Computed values

At the rVV10 level, SSe₃Te₄Zr₄ (space group Cm, monoclinic) shows a θD from the mean sound velocity of 198.3 K.

At the RPA@PBEsol level, Au₂HfPd₃ (space group Cmmm, orthorhombic) (remark: doubtful: it includes the strain energy of another functional's geometry) shows a formation energy per atom of -0.6 eV atom⁻¹.

At the DFT (LDA) level, LaSc2O4I (space group P4/mmm) (remark: doubtful: the cell isn't fully relaxed) shows an effective mass of electrons of 0.72 mₑ.

At the DFT (PBEsol) level, GeSSnTe (space group R3m, rhombohedral) ((0001) biaxial strain, ε = +1.6%) shows a strain energy Es of 3.386 meV atom⁻¹ and an average in-plane normal stress (+ tensile, − compressive) of 1.394 GPa.

At the r²SCAN+D3(BJ) level, HfS₆SnZr (space group R3, rhombohedral) shows an effective mass of electrons of 0.58 mₑ.

According to M06-HF, MgPb2SnSe4 (space group C2/m) (at 1 GPa) has a computed energy band gap of 4.6 eV.

At the SCAN+rVV10 level, CuGa₂Rh (space group I4̄m2, tetragonal) shows a formation energy per atom of -0.4 eV atom⁻¹.

According to r²SCAN+SOC, Ag₃Ru₅ (space group Amm2, orthorhombic) has a formation energy per atom of 0.6 eV atom⁻¹.

According to PBEsol0+SOC, Zn2STe (space group P3m1) has a computed lowest direct band-gap energy E_dir of 1.488 eV.

According to QSGW, LiNaO₆TeTi (space group R3, rhombohedral) has a computed energy band gap of 6.4 eV.

At the DFT (r2SCAN) level, Al₂AsSb (space group Pmn2₁, orthorhombic) (remark: without LO-TO splitting) shows a highest-frequency Γ mode without LO–TO splitting of 368 cm-1.

According to DFT (LDA), niobium subnitride (Nb₂N) (space group P4₂/mnm, tetragonal) has a DOS within ~0.2 eV of EF of 0.702 states/eV per atom.